Computed values

1. (110) alpha-WB surface, 5.5 Å thick: vdW-DF density of states within about 0.4 eV of the Fermi energy 0.457 states/eV per atom